Q: What does HSE06 give for the F-S pair (F_i–S_Ge) in germanium (spin state with total moment 1 μB for defect charge 0 and 0 μB for defect charge -1) (remark: one charge is never the lowest (negative U); it has rearranged away from the named sites; one vibration describes it poorly; from an extrapolated curve; such barriers missed their lab check, and real ones can be far lower)?
A: The Marcus barrier for electron capture in charge state 0 is 0.03 eV, the hole capture barrier E_b (classical, CCD, initial charge state q = -1) is 0.03 eV and the hole capture barrier from Marcus theory (initial charge state -1) is 0.01 eV.

Task: estimate the LDA result for Pca2₁ HfO2 with Y on 12.5% and W on 6.25% of the cation sites (no applied stress, one quasirandom Hf26Y4W2O64 supercell, single-domain homogeneous reversal by way of the T phase (P4_2/nmc)) (remark: the same calculation in r2SCAN+rVV10 missed its lab check; probably an upper bound; real films switch at far lower fields).
Answer: intrinsic coercive field for forward switching, from the steepest slope of the energy path 15.6 MV/cm and theoretical intrinsic coercivity from the steepest slope of the polarization-reversal path, backward 13.0 MV/cm

Q: What does r2SCAN give for an O atom (bonded to 2 In and 1 Zn; 1.66 Å from the defect) at interstitial H (charge +1; as a hydroxyl; nearest metals Zn at 2.3 Å, Zn at 2.4 Å, In at 2.7 Å, Zn at 2.9 Å and Zn at 3.2 Å) in a-In-Zn-O (cation ratio In:Zn = 1:3) (remark: such values missed their lab check; a learned potential made the glass; includes a lasting rearrangement of the glass)?
A: The ¹⁷O quadrupolar coupling constant C_Q is 2.70 MHz and the electric field gradient asymmetry parameter is 0.52.

Task: estimate the r2SCAN result for v_Ge-mediated Hf_Ge diffusion in rutile germanium(IV) oxide (path: the lowest for long-range travel along one line, charge -4) (remark: a rival form or path lies close; not checked against measurements).
Answer: diffusion barrier at -1.5% volume change under isotropic (hydrostatic) strain 3.339 eV, diffusion barrier at +1.5% volume change under isotropic (hydrostatic) strain 3.278 eV, migration energy at -2% biaxial strain in the (001) plane 3.085 eV, migration energy at +2% biaxial strain in the (001) plane 3.443 eV, minimum hopping barrier among orientations at ε = -1% under uniaxial stress σ ∥ [100] 3.240 eV and minimum hopping barrier among orientations at ε = +1% under uniaxial stress σ ∥ [100] 3.292 eV

Task: estimate the rev-vdW-DF2 result for an ordered monolayer of C6H6O (R-OH → RO* + ½ H2, R = phenyl) on bare Au(111) (4.58 molecules per nm², 2 per cell) (remark: this kind of calculation missed its lab check; such tilts were far too large; without the herringbone reconstruction).
Answer: average angle between the molecular tails and the surface normal 17 °

Q: What does HSE06 ΔSCF give for an In atom (bonded to 5 O at 2.09 to 2.17 Å and 1 F at 2.21 Å; bonded to the added F; 4.4 Å into the amorphous InGaZnO4 from the interface) at an O vacancy with added H and F (charge +2; 2.9 Å into the amorphous InGaZnO4 from the interface) in a stack of amorphous SiO2 on an amorphous InGaZnO4 substrate (remark: atoms' shifts narrowly missed their lab check; one small model of the interface; includes a wider rearrangement of the stack)?
A: The In 3d core-electron binding energy shift (ΔCEBE), zeroed at the interior average of the amorphous InGaZnO4 film without the defect is 0.47 eV.

Q: What does r2SCAN molecular dynamics give for one impact of a neutral 50 eV Ar atom on bare amorphous Al2O3 (incident along the normal, on a line that passes 0.83 Å from O 1.5 Å below the top and 1.21 Å from Al 1.9 Å below the top, slab at 0 K, depths below the host's highest atom, negative above it) (remark: one trajectory, not a mean; a learned potential made the glass)?
A: The E_k(projectile) at t = 0.8 fs is 50.02 eV, the E_k(projectile) at t = 5 fs is 49.79 eV, the E_k(projectile) at t = 9.2 fs is 47.86 eV, the E_k(projectile) at t = 13.5 fs is 39.12 eV, the E_k(projectile) at t = 17.1 fs is 27.26 eV and the E_k(projectile) at t = 19.1 fs is 21.68 eV.

Q: What does rev-vdW-DF2 with HSE06 band edges give for a Cr interstitial defect (Cr_i) in Al7BN8 (Cm) (ordered alloy, chemical potentials referenced to the elemental phases) (remark: a lower state may be missing; not checked against measurements)?
A: The energy of defect formation with the Fermi level at the gap centre is 3.94 eV and the defect charge state q (E_F at midgap) is 1 e.

Task: estimate the rev-vdW-DF2 result for the band of the O-H stretch of hydrogen-bonded OH bonded to Ga (one mode per cell) at the reacting site before the step O-ZrCl3* + H2O → O-ZrCl2(OH)* + HCl (earlier: ZrCl4 binds at O-H and loses Cl as HCl) on a-InGaZnO4 (6.9 OH/nm²) (A_cell = 1.2 nm²) (remark: such values missed their lab check in r2SCAN+rVV10; one small patch, and a learned potential made the glass; other bonds also changed, which the equation doesn't show).
Answer: vibrational frequency in the harmonic approximation 3506 cm⁻¹

Q: What does RPBE//rev-vdW-DF2 give for the reaction Al(hfac)Cl* → AlCl* + hfac* on Al/Cu-terminated η2-CuAl(001) (axes b < c < a) (hfac: hexafluoroacetylacetonate) (remark: this method puts whole depositions too far uphill)?
A: The reaction energy relative to isolated adsorbed species, without coadsorbate interactions is 0.90 eV.

Task: estimate the r2SCAN molecular dynamics result for a recoiling W atom in WSe2 (2H polytype, bonded to 6 Se, 150-atom cell at 0 K, at r2SCAN+rVV10's lattice, kicked about 3° off [0001], 48° from pointing at a bonded neighbour, on a line that passes 0.2 Å from the Se atom 4.9 Å ahead, one trajectory after a recoil of 17.2 eV).
Answer: potential energy increase ΔU with respect to the ideal lattice after 97.23 fs 13.33 eV, potential energy increase ΔU with respect to the ideal lattice after 141.22 fs 11.84 eV, potential energy increase ΔU with respect to the ideal lattice after 211.38 fs 12.81 eV, potential energy increase ΔU with respect to the ideal lattice after 316.38 fs 12.09 eV and potential energy increase ΔU with respect to the ideal lattice after 473.88 fs 11.60 eV

Task: estimate the HSE06 (partly with r2SCAN force constants) + T-matrix result for a B-for-Zn substitution in ZnO (charge state +1) (remark: not checked against measurements; the defect's scattering is probably a little low; a charged defect's resonance can depend on the cell's size).
Answer: lowest resonant phonon-scattering frequency, sharp or broad, from the scattering phase shifts 4.7 THz

Q: What does r2SCAN on HSE06 geometries give for the Cu-Sn pair (Cu_i–Sn_Hf) in monoclinic hafnium(IV) oxide (charge 0, spin 1/2, about C1 symmetry, nucleus: O with 1 Cu at 2.03 Å and 3 Hf at 2.12 to 2.18 Å, 2.58 Å from the atom with the most spin) (remark: this charge is never the stable one; in a test radical the isotropic part was over 25% off the all-electron value)?
A: The Fermi contact hyperfine coupling a_iso of ¹⁷O is -106 MHz and the uniaxial hyperfine constant b of the oxygen-17 nucleus (A∥ = a + 2b) is -13.1 MHz.

Q: What does PBEsol give for the Ruddlesden-Popper phase Sr5Ti4O13 with 2 Zr substituted for Ti in a cell of 2 formula units (lowest arrangement found, stress-free, space group Cc, the ideal Ruddlesden-Popper cell's axes a ≤ b) (remark: not checked against measurements)?
A: The a is 3.937 Å, the lattice parameter b is 3.937 Å, the cell parameter along the c axis is 36.209 Å, the V per formula unit is 280.57 Å3, the average bond angle at anions shared by neighboring octahedra is 168.4 ° and the greatest deviation of any interaxial angle from 90° is 0.1 °.

Q: What does r2SCAN give for rhodium impurity atoms dissolved in niobium disilicide (P6222) (chemical potentials bounded by the elemental phases or spontaneous vacancy formation, competing compounds not considered) (remark: this method missed its lab check)?
A: The Q (V_Si mechanism, equilibrium, Nb-rich, from the most stable site) is 2.11 eV and the Q (V_Si mechanism, equilibrium, Si-rich, from the most stable site) is 4.59 eV.

Q: What does optB88-vdW//rev-vdW-DF2 give for the reaction MoOI2* → MoI2* + O* on Mo/Si-terminated tetragonal MoSi2(110) (remark: this method puts whole depositions too far uphill)?
A: The reaction energy relative to isolated adsorbed species, without coadsorbate interactions is 0.48 eV.

Q: What does ωB97M-V/SMD//B3LYP-D4 give for the third saddle point in the aqueous-phase reaction of OH⁻ with the Si-Si bond of Si(SiH3)F2-SiH3 (Si cluster model) (2 further explicit waters, etchant at 1 mol/L, associative path; at this point: H transfer)?
A: The partial charge on the central Si from IAO population analysis is 1.62 e and the leaving-silicon IAO charge is -0.11 e.

Q: What does HSE06 on r2SCAN geometries give for an O atom (of a hydroxyl; neighbours In at 2.14 Å (which has 5 O), In at 2.19 Å (5 O), In at 2.34 Å (5 O); H at 1.020 Å; 1.02 Å from the defect) at interstitial H (charge -1; as a hydroxyl; nearest metals Ga at 2.5 Å, In at 2.5 Å, In at 2.7 Å, In at 2.7 Å and In at 2.8 Å) in a-In-Ga-O (cation ratio In:Ga = 1:1) (remark: such values missed their lab check; a learned potential made the glass; it may ionize in a larger cell; metals trap two of the electrons, and in HSE06 such forms are almost never as stable as charge +1; includes a lasting rearrangement of the glass; the sign means little, as η is near 1)?
A: The ¹⁷O quadrupolar coupling constant C_Q is 3.10 MHz and the electric field gradient asymmetry parameter is 1.

Task: estimate the LDA result for wurtzite GaN alloyed with Be and Si at 4.17% and 4.17% of the cation sites, respectively (zero pressure, one Ga44Be2Si2N48 SQS) (remark: not checked against measurements).
Answer: √(C_33^D/ρ) 8.29 km s⁻¹

Q: What does LC-ωPBE-D3(BJ)/SMD//B3LYP-D4 give for the oxidation of the Si–Si bond in the silicon cluster model Si(OH)3-SiH2SiH3 by HO2⁻ in aqueous solution (stepwise oxidative pathway, 1 M etchant, 3 added explicit waters) (remark: this method missed its lab check; the change with temperature is unreliable)?
A: The common logarithm of the transition-state theory (TST) rate per bond per second in 1 molar etchant at 80 °C is 3.3.

Task: estimate the RPBE on rescaled r2SCAN geometries result for a free-standing (10-11) nanofilm (thickness 2.95 nm) of rhenium (P63/mmc) (28 atomic planes, top and bottom Re-terminated and truncated 0.35 Å above the next plane, [11-2-3] transport at 300 K) (remark: not checked against measurements).
Answer: ballistic Landauer conductance per unit width at μ − E_F = -0.2 eV 30.4 G₀/nm, ballistic Landauer conductance per unit width at μ − E_F = -0.1 eV 29.5 G₀/nm, ballistic Landauer conductance per unit width at μ − E_F = +0.1 eV 24.4 G₀/nm and ballistic Landauer conductance per unit width at μ − E_F = +0.2 eV 25.8 G₀/nm

Q: What does PBEsol + harmonic transition-state theory on rescaled r2SCAN geometries and vibrations give for I_i diffusion in ruthenium monoaluminide (Pm-3m) (resting configuration: I substitutes for Al and expels it, in I2 gas at 1 bar, ideal dilute solution without compound formation) (remark: not checked against measurements; the lowest interstitial has a host atom off its site, which may take a high barrier to reach; the small cell strains the interstitial, raising its energy; the small cell strains the saddle, raising its energy; reaching this path from the most stable site may cost more)?
A: The common logarithm of the permeability coefficient in atoms per metre per second at 100 °C is -111.8, the common logarithm of the permeability coefficient in atoms per metre per second at 400 °C is -54.1 and the common logarithm of the permeability coefficient in atoms per metre per second at 800 °C is -27.3.

Q: What does RPBE on rescaled r2SCAN geometries give for a free-standing 1 nm diameter [111] nanowire of ScAl (Pm-3m) (24 atoms per repeat, as Al12Sc12) (remark: not checked against measurements; partly reconstructed from the ideal cut)?
A: The energy per atom relative to the bulk crystal at 0 K is 0.613 eV/atom and the surface excess energy based on nominal area at 0 K is 1.25 J/m2.

Task: estimate the r2SCAN+rVV10 result for the band of the skeletal bend at C bonded to Mo and O (mixed with the skeletal bend at Mo bonded to five C and four Cu; the 3rd highest in wavenumber of 3 such; 3 modes per cell) at the reacting site after the step Mo(CO)6 → Mo(CO)5* + CO* on uncovered (111) face of copper (A_cell = 0.9 nm²) (remark: not checked against measurements; the product may have lower forms).
Answer: I_IR per cell (E ⊥ surface) 0.0 km/mol